Simulation summary

formula & space group & system & functional & isomeric shift of Sn referred to CaSnO3 or SnO2 [mm/s] & nuclear quadrupole splitting of Sn [mm/s] & EFG Vzz (Sn) [×10²¹ V/m²] & EFG asymmetry parameter η at the Sn site \\
\hline
YbNiSn & Pnma & 119Sn Mössbauer spectrum & r²SCAN & 1.72 & -0.83 & 10.0 & 0.04 \\
CrSnSe3 & P2_1/m, #11 & Sn-119 Mossbauer data & r²SCAN+rVV10 & 2.53 & 0.39 & -4.48 & 0.57 \\
La3Ga3Al2SnO14 & P321, #150 & Sn-119 Mossbauer data & r²SCAN & 0.10 & 0.32 & -3.83 & 0.00 \\
Ac2FeSnO6 & P2_1/c, #14 & Sn-119 Mossbauer data & r²SCAN & 0.22 & -0.24 & 2.82 & 0.50 \\